Cs2Rb2HFBr2 (P2/m, monoclinic) | SevenNet-0 (machine-learned potential) (remark: doubtful: the cell and its end members may not have kept one structure) | energy of mixing from Rb4HFBr2 and Cs4HFBr2 in the P2/m structure: 11.15 meV/atom